{"formula": "amorphous InGaZnO4 of low density (5.53 g/cm³)", "case": "O atom (bonded to 2 Ga and 1 Zn at 1.79 to 1.98 Å), defect-free, quenched sample 8", "xc": "LAK on r2SCAN geometries", "remark": "such values missed their lab check; a learned potential made the glass; the sign means little, as η is near 1", "quadrupole coupling C_Q of ¹⁷O [MHz]": -3.84}